Simulation summary

According to GGA-PBEsol, AuGa2Li (space group #225) has a calculated density of 9.066 g/cc, a nearest-neighbor distance averaged over all atoms of 2.733 angstrom, a unit cell dimension a of 6.313 angstrom and a ⟨d_NN⟩ (Au site, 8-fold coordination) of 2.733 angstrom.